Computed values

Calculations on an O atom (bonded to 1 Ga and 2 Zn; to 2 Ga and 1 Zn without the defect; 2.40 Å from the defect) at an O vacancy (charge +2; the missing O was bonded to 1 In, 1 Ga and 2 Zn; nearest metals Zn at 2.2 Å, Zn at 2.4 Å, In at 2.4 Å, Ga at 3.0 Å and In at 3.6 Å) in amorphous InGaZnO4 with r2SCAN meta-GGA (remark: not checked against measurements; a learned potential made the glass; includes a lasting rearrangement of the glass; without the cell's charged background, about 0.2 eV higher per unit of positive charge; with the core hole its sign may differ) yield an initial-state contribution to the O 1s binding energy shift from the average over O atoms in the defect-free film of -0.64 eV and an O 1s binding energy shift without final-state effects, relative to the same atom in the absence of the defect of -0.61 eV. With HSE06-D3(BJ)//r²SCAN+rVV10, we obtain for the reaction N-H* + Ru(EtCp)2 → N-Ru(EtCp)* + EtCpH (Ru(EtCp)2 = bis(ethylcyclopentadienyl)ruthenium) at a full inhibitor layer of acetic acid (bound by AcOH + NH2* → C2H3O2* + NH3; 4.3 per nm²) on amorphous Si$_3$N$_4$ surface with 4.3 NH$_2$ nm⁻² and 4.3 NH nm⁻² (1.16 nm² cell) (remark: not checked against measurements; its edge-sharing tetrahedra may be unusually reactive; one patch of a glass that a learned potential made; the slab has a lower form) a ΔE, separated reactants → adsorbed products of 1.67 eV and a reaction energy to the fully separated products, referenced to the separated reactants of 2.25 eV. With optB88-vdW//rev-vdW-DF2, we obtain for C$_2$H$_2$(ads) on Al$_3$Ta(110) with Al termination (remark: the same calculation in rev-vdW-DF2 missed its lab check on binding energies) an adsorption Gibbs free energy ΔG$_{ads}$(T, p) at T = 200 °C and p = 10 Pa, harmonic approximation of -0.50 eV, an adsorption Gibbs free energy ΔG$_{ads}$(T, p) at T = 300 °C and p = 10 Pa, harmonic approximation of -0.24 eV and an adsorption Gibbs free energy ΔG$_{ads}$(T, p) at T = 400 °C and p = 10 Pa, harmonic approximation of 0.02 eV. Calculations on layered hexagonal (held flat) AlN with Zn on 4.17% of the cation sites and Hf on 4.17% of the cation sites (stress-free, one quasi-random Al44Zn2Hf2N48 cell) with r²SCAN+rVV10 yield an effective coordination number of N of 4.6 and a mean bond distance of N to its bonded neighbours of 1.956 Å. With rev-vdW-DF2, we obtain for Al(Me-amd)Cl2 adsorbed on Al/Rh-terminated RhAl(110) (Me-amd: N,N'-dimethylacetamidinate) a ΔE$_{ZPE}$ upon adsorption of 0.04 eV, a q$_{Bader}$(ads) of -0.24 e, a work function change upon adsorption at one adsorbate per 1.01 nm² of -0.59 eV and an ω$_{max}$ of the adsorbate (harmonic) of 3069 cm⁻¹. Calculations on aqueous [Cu(C3H2O4)(H2O)2]⁻ (T-shaped, singlet, ligand bound by 1 carboxyl O; ligand, in any protonation state: malonate) with ωB97M-V/SMD//B3LYP-D4 with no outer waters yield a Wiberg bond order of the Cu–O(carboxyl) bond of 0.23, a lowest Cu–H2O bond order (Wiberg) of 0.06 and a largest Cu–water Wiberg bond order of 0.17. With ωB97M-V//PBE0-D3(BJ), we obtain for the gas-phase reaction Hf(iPr)Cl3 → HfCl3 + iPr (remark: not checked against measurements) a DH_298 (bond dissociation enthalpy) of 286.7 kJ mol⁻¹, a Gibbs free energy of reaction at 298 K and 1 bar of 234 kJ mol⁻¹, a Gibbs free energy of reaction at 500 K and 1 bar of 197 kJ mol⁻¹ and a Gibbs free energy of reaction at 700 K and 1 bar of 161 kJ mol⁻¹. Calculations on Fe_Ti at the unstable stacking fault along the 1/2[1$\bar{1}$0] slip path on (110) in titanium mononitride (Fm$\bar{3}$m) with RPBE on r²SCAN geometries (remark: not checked against measurements) yield an E$_{seg}$ at the site nearest the fault plane, negative for binding of -0.573 eV. Calculations on a substrate-free layer, 0.79 nm thick, parallel to the (001) plane of dimolybdenum nitride (I4$_1$/amd) (12 atomic layers, 300 K, current along the more conductive in-plane <100> axis) with r2SCAN meta-GGA (remark: not checked against measurements) yield a Sharvin conductance per width G$_{Sh}$/W at a Fermi-level offset of -0.2 eV of 8.45 G₀/nm, a Sharvin conductance per width G$_{Sh}$/W at a Fermi-level offset of -0.1 eV of 7.89 G₀/nm, a Sharvin conductance per width G$_{Sh}$/W at a Fermi-level offset of +0.1 eV of 6.95 G₀/nm and a Sharvin conductance per width G$_{Sh}$/W at a Fermi-level offset of +0.2 eV of 7.41 G₀/nm. Calculations on pyridine adsorbed on Si(100)-(2×1), with one OH and one H on each dimer, and every OH on the same side of the row (coverage 0.85 per nm², intact) with CCSD(T)-corrected RPA+rSE//r²SCAN+rVV10 (remark: not checked against measurements) yield a binding energy to the surface (negative if bound) of -0.67 eV. Calculations on a neutral N atom on Si's site in Cl-terminated Si(001)-(2×1) (2.36 nm² cell) with RPBE//r²SCAN+rVV10 (remark: r2SCAN+rVV10 missed its lab check) yield a segregation energy from the ninth atomic layer to the top atomic layer, with that site's Cl gone to the gas as ½ Cl2 (negative if favourable) of -0.28 eV. With ωB97M-V//PBE0-D3(BJ), we obtain for the gas-phase reaction SnH3(OtBu) → SnH3 + OtBu (remark: not checked against measurements) a DH_298 (bond dissociation enthalpy) of 324.0 kJ mol⁻¹, a Gibbs free energy of reaction at 298 K and 1 bar of 276 kJ mol⁻¹, a Gibbs free energy of reaction at 500 K and 1 bar of 241 kJ mol⁻¹ and a Gibbs free energy of reaction at 700 K and 1 bar of 208 kJ mol⁻¹. Calculations on an ordered monolayer of the thiol C4H10S (R-SH → RS* + ½ H2, R = butyl) on bare Co(0001) (3.81 molecules per nm², 1 per cell) with BEEF-vdW on rev-vdW-DF2 geometries (remark: not checked against measurements) yield an energy change per molecule on reaction of the gas with the uncoated surface (negative if energy is released) of -1.43 eV and a work function Φ of the uncoated substrate of 5.13 eV. With GGA-PBEsol, we obtain for an interstitial N atom (N$_{i}$) in Al$_2$Lu (Fd$\bar{3}$m) (remark: not checked against measurements) a formation energy relative to the most stable N site in the extreme Al-rich limit, where a native defect has zero formation energy of 0.00 eV, a formation energy relative to the most stable N site in the extreme Lu-rich limit, where a native defect has zero formation energy of 0.00 eV and a formation energy above that of the most favorable N site, for chemical potentials at the middle of their allowed range of 0.00 eV. Calculations on gaseous MoOClBr (name: bromochlorooxomolybdenum) with binary-encounter-Bethe (BEB) theory on Hartree-Fock orbitals with an ωB97M-V threshold (remark: not checked against measurements; Hartree-Fock's electronic state may differ from DFT's) yield a total electron impact ionisation cross-section at 10 eV of 0.0336 Å², a total electron impact ionisation cross-section at 12 eV of 0.214 Å², a total electron impact ionisation cross-section at 15 eV of 1.53 Å², a total electron impact ionisation cross-section at 20 eV of 4.37 Å², a total electron impact ionisation cross-section at 30 eV of 8.12 Å² and a total electron impact ionisation cross-section at 50 eV of 11.1 Å². With r²SCAN+rVV10, we obtain for the etch step (*Ge)(*GeH)(*Si)SiF + HF(g) → (*GeH)(*Si)SiF2 + *GeH (HF breaking the Si-Ge back bond) on Si0.5Ge0.5(100)-(2×1), with one H on each dimer atom (at the Si that starts bonded to F at 1.61, Si at 2.36, Ge at 2.39 and Ge at 2.46 Å, whose 2.39 Å bond breaks, 1.22 nm² cell) (remark: one random arrangement of the alloy) a Si-F distance at the transition state (a bond that the reaction forms) of 1.93 Å, a Ge-H distance at the transition state (a bond that the reaction forms) of 1.89 Å, a fluorine–hydrogen separation in the transition state for the bond that breaks of 1.09 Å, a silicon–germanium separation in the transition state for the bond that breaks of 2.82 Å and a transition-state imaginary frequency ν‡ (lower limit) of 552 cm⁻¹. Calculations on interstitial B (B$_{i}$) diffusion in MnP-type nickel monosilicide (path: the lowest for long-range travel along one line) with RPBE (remark: a rival form or path lies close; not checked against measurements) yield a migration volume (positive if pressure raises the barrier) of 4.5 Å^3, a rate of change of the diffusion barrier with equibiaxial tensile strain in the (001) plane of -23 meV/% and a slope of the hopping barrier versus tensile strain for uniaxial loading along [100] of -28 meV/%. Calculations on Mg dopant on the Ga sublattice at the (21$\bar{3}$0)-plane 180° domain wall in wurtzite GaN (an IDB* with a kink every 2½ cells, whose step moves those kinks, charge -1, one defect per 87 Å² of wall) with r²SCAN on r²SCAN+rVV10 geometries (remark: not checked against measurements) yield a DW migration barrier, defect-free, same wall area of 1.135 eV. Calculations on O at the Σ13 (320)[001] symmetric tilt grain boundary in fcc Cu (one solute atom per 0.69 nm²) with RPBE (remark: only its sign in r2SCAN was checked against measurements) yield a Δ(2γ_int) per solute atom in the Rice-Wang model, solute at its most stable site on either fracture surface (negative = embrittling) of -1.05 eV. Calculations on the reaction Ni(CH2CHCH2)(Cp)* → Ni(CH2CHCH)(Cp)* + H* on Ni(111) with RPBE//rev-vdW-DF2 (remark: this method puts whole depositions too far uphill) yield a ΔE$_{rxn}$ (species adsorbed separately) of -1.20 eV. Calculations on the first intermediate in the aqueous cleavage of the Si-O bond of Si(OH)2-O in the ring Si(OH)2O(Si(OH)2O)3 (a cluster model of SiO2) by water (3 further explicit waters, in pure water, associative path; at this point: adduct) with B3LYP-D4/C-PCM yield a r(Si–O_leaving) of 1.736 Å. With r2SCAN meta-GGA, we obtain for Zr at the Mo(001)/TiN(001) coincidence interface (one solute atom per 0.79 nm², matched at 8:9 surface cells, rotated by 45°, TiN strained by -0.7% and -0.7%) (remark: not checked against measurements; an idealized interface, with no sites tried inside the TiN) a fracture-surface segregation energy of a solute from a substitutional site in bulk Mo to the TiN fracture surface, negative if bound of 2.71 eV. With r²SCAN+rVV10, we obtain for AlN (wurtzite), Mg content 25% and W content 8.33% of cation sites (stress-free, one quasi-random Al32Mg12W4N48 cell) a mean q$_B$(Al) of 2.49 e, a mean q$_B$(W) of 2.48 e, a mean q$_B$(Mg) of 1.70 e and a mean q$_B$(N) of -2.29 e. With r²SCAN+rVV10, we obtain for the Si-terminated fluorite CoSi2(111) / one sheet of graphene / Si-terminated fluorite CoSi2(111) junction (listed from the bottom up, matched at 3:7:3 surface cells, each crystal's close-packed rows turned from the last one's by 11° then 11°, the two leads aligned, taking the sheet's zigzag rows) (remark: an idealized interface) an interlayer spacing (between the graphene and the upper CoSi2) of 3.38 Å and a shortest C-Si distance (between the graphene and the upper CoSi2) of 3.39 Å. Calculations on CH$_3$/α-Al$_2$O$_3$(0001) (clean surface) (coverage 0.73 per nm², intact) with HSE06-D3//r²SCAN+rVV10 (remark: not checked against measurements) yield a binding energy to the surface (negative if bound) of -0.65 eV. Calculations on the reaction O-H* + SiPh(OMe)3 → O-SiPh(OMe)2* + MeOH (SiPh(OMe)3 = trimethoxy(phenyl)silane) on methylated a-SiO$_2$ slab modeling SiOCH, bearing 2.8 Si-CH$_3$ groups and 1.4 OH groups per nm² (1.45 nm² cell, gas at 10 Pa) with transition-state theory on rev-vdW-DF2//r²SCAN+rVV10 (remark: this method missed its lab check on sticking probabilities; one patch of a glass that a learned potential made; the slab may have a lower form) yield an Arrhenius E$_a$ of the reaction from the adsorbed state at 250 °C of 1.22 eV, a decadic logarithm of the rate coefficient in s⁻¹ for reaction out of the adsorbed state at 250 °C of -0.4, a log10 k$_r$ (reverse reaction, k$_r$ in s⁻¹) at 250 °C of -0.4 and a log10 γ (γ = reaction probability per collision) at 250 °C of -11.0. With ωB97X-D3(BJ), we obtain for gaseous SiCl3(NH2) (name: aminotrichlorosilane) an E$_{ZPE}$ of 0.867 eV, a lowest harmonic frequency of 109 cm⁻¹ and a maximum harmonic vibrational wavenumber of 3717 cm⁻¹. With PBE0-D3(BJ)//ωB97X-D3(BJ), we obtain for the gas-phase ion-pair formation e⁻ + HfCl2(OtBu) → HfCl2⁻ + OtBu⁺ (rearranged) + e⁻ (remark: not checked against measurements) a thermodynamic threshold (T = 0 K) of 9.97 eV. Calculations on an In atom (bonded to 6 O; 3.77 Å from the defect) at an O vacancy holding one H (charge -1; as H on metal; the missing O was bonded to 2 In, 1 Ga and 1 Zn; nearest metals Zn at 1.8 Å, In at 1.8 Å, Zn at 2.5 Å, In at 2.7 Å and In at 3.5 Å) in a-InGaZnO (In:Ga:Zn = 4:1:1) with r2SCAN meta-GGA (remark: such values missed their lab check, which had only other elements; a learned potential made the glass; it may ionize in a larger cell; metals trap two of the electrons, and in HSE06 such forms are almost never as stable as charge +1) yield a C_Q(¹¹⁵In) of -167 MHz and an electric-field-gradient (EFG) asymmetry η of 0.56. With PBE0-D3(BJ)//ωB97X-D3(BJ), we obtain for the gas-phase dissociative ionization e⁻ + GaMe2(acac) → GaMe2⁺ + acac + 2 e⁻ (acac: acetylacetonato) (remark: not checked against measurements) a thermodynamic threshold (T = 0 K) of 10.48 eV. With CCSD(T)//ωB97X-D3(BJ), we obtain for dissociative electron capture by gaseous AsOBr$_2$ to give AsOBr + Br⁻ (remark: not checked against measurements) a thermodynamic threshold (T = 0 K) of -2.57 eV. With PBE0-D3(BJ)//ωB97X-D3(BJ), we obtain for dissociative ionization of gas-phase MoFCl$_2$ by electron impact to give MoFCl⁺ + Cl + 2e⁻ (remark: not checked against measurements) a thermodynamic threshold (T = 0 K) of 12.79 eV.